DFT results

formula, space group, case, functional, ionization energy [eV]
Y2Sc2InN5, I4/mmm, "(110) surface, 7.1 Å film", DFT (LDA), 3.9